Computed values

r²SCAN with half a core hole run on amorphous In-Ga-Zn oxide (In:Ga:Zn = 2:1:1), O atom (neighbours Ga at 1.87 Å (which has 5 O), In at 2.08 Å (4 O), In at 2.21 Å (5 O); 1.61 Å from the defect) at an O vacancy (charge +2; the missing O was bonded to 2 In, 1 Ga and 1 Zn; nearest metals In at 2.1 Å, Ga at 2.4 Å, In at 2.7 Å, Zn at 2.7 Å and In at 3.5 Å) (remark: such values missed their lab check; a learned potential made the glass) finished: chemical shift of the O K absorption edge onset vs. the same atom with the defect absent = -0.09 eV, centre-of-gravity shift of the O K-edge absorption spectrum with respect to the same atom in the defect-free cell = -0.24 eV
LAK with a full core hole on r²SCAN geometries run on amorphous InGaZnO4 of low density (4.75 g/cm³), O atom (neighbours Zn at 1.92 Å (which has 4 O), In at 2.04 Å (4 O), In at 2.11 Å (5 O); 3.0 Å from the defect) at an O vacancy (charge 0; the missing O was bonded to 2 In and 1 Ga; nearest metals Ga at 1.6 Å, In at 1.8 Å, In at 2.4 Å, Ga at 3.4 Å and In at 3.6 Å) (remark: such values missed their lab check; a learned potential made the glass) finished: chemical shift of the O K absorption edge onset vs. the same atom with the defect absent = -0.24 eV, centre-of-gravity shift of the O K-edge absorption spectrum with respect to the same atom in the defect-free cell = -0.02 eV